Calculated properties

Compound & Space group & System & Theory & Remark & Result \\
\hline
tetragonal AgCuSb(100) slab & I4/mmm & 4.2 Å thick layer & r²SCAN & - & DOS within ~0.2 eV of E$_{F}$ 0.365 states/eV per atom \\
Ta2Nb5 & R-3m & (0001) surface, 13.3 Å film & r²SCAN & - & DOS within ~0.2 eV of E$_{F}$ 1.212 states/eV per atom \\
tetragonal Y$_{3}$Ru$_{2}$Au(110) slab & P4/mmm & 9.6 Å thick layer & HISS & - & DOS within ~0.2 eV of E$_{F}$ 0.570 states/eV per atom \\
tetragonal Pt$_{2}$AgZn$_{2}$ & P4/mbm & - & HSE06 & - & DOS within ~0.2 eV of E$_{F}$ 0.217 states/eV per atom \\
monoclinic NbMoSe$_{4}$ & C2/m & nanosheet, 2 monolayers & LDA & - & DOS within ~0.2 eV of E$_{F}$ 0.612 states/eV per atom \\
orthorhombic IrIn$_{3}$(010) slab & Cmcm & 9.6 Å thick layer & r2SCAN+D3(BJ)-ATM & - & DOS within ~0.2 eV of E$_{F}$ 0.454 states/eV per atom \\
rhombohedral KZrTe$_{2}$(11-20) slab & R3m & 6.1 Å thick layer & PBEsol & - & DOS within ~0.2 eV of E$_{F}$ 0.481 states/eV per atom \\
cubic YAg$_{2}$Al(110) slab & Fm-3m & 11.9 Å thick layer & r2SCAN+rVV10 & - & DOS within ~0.2 eV of E$_{F}$ 0.480 states/eV per atom \\
Ti3CuZn2 & P4/mmm & (110) surface, 5.9 Å film & N12 & - & DOS within ~0.2 eV of E$_{F}$ 1.401 states/eV per atom \\
CaPtAl & - & thin film exposing the (100) face, ~7 Å thick, outermost Al replaced by Si & r²SCAN & - & DOS within ~0.2 eV of E$_{F}$ 0.339 states/eV per atom \\
tetragonal TaWMoSi$_{6}$ & I4mm & - & r²SCAN & - & DOS within ~0.2 eV of E$_{F}$ 0.186 states/eV per atom \\
hexagonal Co$_{3}$Zn(11-20) slab & P-6m2 & 7.5 Å thick layer & r2SCAN+rVV10 & - & DOS within ~0.2 eV of E$_{F}$ 0.687 states/eV per atom; maximum local spin moment 2.096 μB \\
orthorhombic YNiGa$_{2}$(001) slab & Cmcm & 13.1 Å thick layer & PBEsol & - & DOS within ~0.2 eV of E$_{F}$ 0.659 states/eV per atom \\
YAl & Cmcm & (001) surface, 4.4 Å film & HSE06 & - & DOS within ~0.2 eV of E$_{F}$ 1.060 states/eV per atom \\
TaIrNiZn & I-4m2 & (100) surface, 5.8 Å film & PBEsol & - & DOS within ~0.2 eV of E$_{F}$ 0.836 states/eV per atom \\
tetragonal CaAg$_{2}$Ga$_{2}$ & P4/nmm & - & HSE06 & - & DOS within ~0.2 eV of E$_{F}$ 0.373 states/eV per atom \\
hexagonal VCu$_{2}$ & P6/mmm & - & PBEsol & - & DOS within ~0.2 eV of E$_{F}$ 0.401 states/eV per atom; mean Fermi speed 3.720 10⁵ m/s \\
monoclinic NiAuSn$_{4}$(010) slab & P2$_{1}$/c & 12.7 Å thick layer & HSE06 & - & DOS within ~0.2 eV of E$_{F}$ 0.407 states/eV per atom \\
rhombohedral LaPdGaAl & R3m & - & r²SCAN & - & DOS within ~0.2 eV of E$_{F}$ 0.597 states/eV per atom; mean Fermi speed 4.218 10⁵ m/s \\
tetragonal MgPd$_{5}$Ag$_{4}$(101) slab & P4/mmm & 12.3 Å thick layer & r²SCAN & - & DOS within ~0.2 eV of E$_{F}$ 0.278 states/eV per atom \\
LaY$_{4}$Au$_{5}$ & - & thin film exposing the (110) face, approximately 10 Å thick & HSE06 & doubtful & DOS within ~0.2 eV of E$_{F}$ 0.732 states/eV per atom \\
TiZnBi & - & (001) film, about 14 Å thick ({001} on the underlying tetragonal axes), with Sn for the outermost Bi & PBEsol & - & DOS within ~0.2 eV of E$_{F}$ 0.631 states/eV per atom \\
hexagonal Nb$_{2}$NiAl$_{3}$(10-10) slab & P6$_{3}$/mmc & 13.3 Å thick layer & HSE06 & - & DOS within ~0.2 eV of E$_{F}$ 0.386 states/eV per atom \\
NbPt4Pd2 & C2/m & - & r2SCAN+SOC & - & DOS within ~0.2 eV of E$_{F}$ 0.722 states/eV per atom \\